solid C7H16BN (SMILES [BH3-][N+]12CCC(CC1)CC2), crystal of discrete molecules, P213, 4 f.u. per primitive cell by rev-vdW-DF2 -> average boron–nitrogen bond length 1.604 Å, smallest intermolecular B–H separation 2.86 Å, smallest intermolecular H–H separation 2.21 Å, smallest intermolecular C–H separation 2.95 Å